DFT results

formula, space group, case, functional, remark, result
amorphous HfO2 film on a monolayer of WSe2, -, model's 2 Se atoms bonded to three W and one Hf in the monolayer WSe2 in a stack, PBEsol on HSE06+D3(BJ) geometries, atoms' shifts narrowly missed their lab check; one small model of the interface, mean initial-state Se 3d binding-energy shift (relative to the mean line inside the monolayer WSe2) 0.25 eV; lowest initial-state Se 3d binding-energy shift (relative to the mean line inside the monolayer WSe2) 0.22 eV; highest initial-state Se 3d binding-energy shift (relative to the mean line inside the monolayer WSe2) 0.27 eV
gaseous AlH(OH)⁻, -, "singlet, anion of: hydrido(hydroxo)aluminium", ωB97X-D3(BJ), -, central atom–ligand distance d(Al–H) 1.737 Å; Al–O distance 1.797 Å; bond angle ∠(H–Al–O) 96 deg
CH2NH on the Si-terminated IrSi(011) surface (axes b < a < c), -, -, r²SCAN+rVV10//rev-vdW-DF2, the same calculation in rev-vdW-DF2 missed its lab check, "Ead (negative = bound) -1.98 eV; reaction energy to form it from the gases CH4, NH3 and H2 0.71 eV"
α-Al2O3, R-3c, "silicon-for-aluminum substitution, charge 0, spin 1/2, about C3 symmetry, nucleus: Al with 6 O at 1.84 to 1.98 Å, 3.37 Å from the atom with the most spin, mean of 3 alike", r²SCAN on HSE06 geometries, this charge is never the stable one, ²⁷Al quadrupolar coupling constant 2.52 MHz; spin-up minus spin-down electron count in the atom's Voronoi cell 0.004 electrons
AlCl3 on Al/Rh-terminated RhAl(110), -, -, detailed balance with unit sticking on r²SCAN+rVV10//rev-vdW-DF2, the same calculation in rev-vdW-DF2 missed its lab check on binding energies, log10 of the thermal desorption rate constant k_des in s⁻¹ at 200 °C -5.7; log10 of the thermal desorption rate constant k_des in s⁻¹ at 300 °C -1.9; log10 of the thermal desorption rate constant k_des in s⁻¹ at 400 °C 0.7
dissociation of adsorbed HCO into adsorbed CH and O on Ru(10-15), -, -, optB88-vdW//rev-vdW-DF2, not checked against measurements, ΔE_rxn (species adsorbed separately) -1.03 eV
gas-phase oxidative addition Ir(hfac)(CO) + NH3 → IrH(hfac)(NH2)(CO), -, hfac: hexafluoroacetylacetonate, transition-state theory with Eckart tunneling on ωB97M-V//ωB97X-D3(BJ), "this method missed its lab check on rates; in ωB97M-V at 300 °C it's limited by collisions, so only an upper bound; overstated, as the saddle lies below the reactants; may be far slower at low pressure; the pair may be trapped as a complex", log10 of the reaction efficiency k/k_coll at 100 °C in the high-pressure limit 0.0; log10 of the reaction efficiency k/k_coll at 200 °C in the high-pressure limit 0.0; log10 of the reaction efficiency k/k_coll at 300 °C in the high-pressure limit 0.0; log10 of the reaction efficiency k/k_coll at 400 °C in the high-pressure limit -0.1
wurtzite ZnO, P63mc, "S on O's site next to a vacancy of Zn, charge -2, atom: O with 3 Zn at 1.88 to 1.89 Å, 2.3 Å from the defect", r²SCAN ΔSCF, such values missed their lab check, binding-energy shift of the O 1s photoemission peak from its position in the defect-free material -1.86 eV; initial-state term of ΔEB(O 1s) (defective minus perfect crystal) -1.91 eV; final-state contribution to the O 1s core-level shift relative to the perfect crystal 0.05 eV
clean (110)-oriented RuAl surface, -, "O atom (bonded to C, and to Ru of the surface; one of 4 alike) of intact adsorbed Cr(CO)6, coverage = 1.00/nm2", PBEsol ΔSCF on r²SCAN+rVV10 geometries, "not checked against measurements; at best metastable, as a reacted form is lower", "chemical shift of the oxygen 1s binding energy relative to oxygen bonded to carbon in Cr(CO)6 vapour, corrected by adding the work function of the adsorbate-free surface -4.06 eV"
In grain-boundary diffusion in fcc Cu along the Σ5 (210)[001] symmetric tilt boundary, -, -, GGA-PBEsol, the same calculation in r2SCAN missed its lab check; may depend on the cell's width, Em(In_Cu–V_Cu) along [001] 1.41 eV; Em(In_Cu–V_Cu) along [1-20] 1.41 eV
Cl_Nb defect 4.1 Å beneath the Si-terminated (10-12) surface of NbSi2, -, off-site relaxation of Cl, rev-vdW-DF2, this method missed its lab check on pure metals, "substitutional formation energy E_f (μ_Cl from gaseous HCl minus 1/2 H2, μ_Nb from bulk solid Nb) 5.37 eV"
surface reaction H2* + F* → HF* + H* on the Al/Ir-terminated IrAl(110) surface, -, -, r²SCAN+rVV10//rev-vdW-DF2, "the same calculation in rev-vdW-DF2 missed its lab check; only an estimate, as no saddle converged; the top lies below the separated reactants or products", reaction barrier referenced to the separately adsorbed reactants -0.25 eV
bare W(110) versus amorphous SiO2 with 4.1 OH per nm², -, "initial uptake of MoOCl4 after the inhibitor aniline (100 Pa; a full layer wherever it stays), precursor at 10 Pa", transition-state theory on optB88-vdW//r²SCAN+rVV10 (no better than guessing on published processes), "r2SCAN+rVV10 missed its lab check on sticking probabilities; first steps on ideal surfaces, not a film's selectivity; one patch of a glass that a learned potential made; the slab has a lower form; this approach missed its lab check on selectivity; uptake on W(110) may be too high", decadic logarithm of the uptake rate ratio r(W(110))/r(SiO2) at 250 °C 1.1; decadic logarithm of the uptake rate ratio r(W(110))/r(SiO2) at 400 °C 1.9; decadic logarithm of the uptake rate ratio r(W(110))/r(SiO2) at 550 °C 2.4
InGaZnO4, P2/m, "Sn on In's site next to a vacancy of O, with its cations ordered, on the In site with 6 O neighbours at a mean 2.19 Å and the O site with 3 In + 1 Zn neighbours at a mean 2.12 Å, net spin 1 μB at charge +2 and 0 μB at charge +1", HISS + one-dimensional multiphonon theory with HSE06 coupling, "one charge is never the lowest (negative U); the pair isn't bound at some charges; near or past the s-wave limit, so it only shows fast capture; such values missed their lab check badly, and real capture can be far faster", "electron-capture cross section of the +2 charge state at 300 K, direct multiphonon process 1.3e-12 cm²"
monoclinic (P21/c) ZrO2 with Al on 6.25% and Ga on 6.25% of cation sites and compensating vacancies on 3.12% of O sites, -, "zero external stress, random alloy modelled by one Zr28Al2Ga2O62 SQS", HSE, -, "tr(ε^S)/3 (static, relative) 18.9; smallest eigenvalue of the static εr tensor at zero strain change 16.8; intermediate principal value of the clamped static dielectric tensor 19.3; highest principal static relative permittivity at constant strain 20.6"
amorphous Ga-Zn-O with Ga:Zn = 1:1, -, "Ga atom (bonded to 4 O; 3.09 Å from the defect) at an O vacancy (charge 0; the missing O was bonded to 1 Ga and 2 Zn; nearest metals Ga at 1.4 Å, Zn at 1.6 Å, Zn at 2.2 Å, Ga at 3.1 Å and Ga at 3.5 Å)", HSE06 on r²SCAN geometries, such values missed their lab check; a learned potential made the glass, NQCC C_Q for Ga-71 17.8 MHz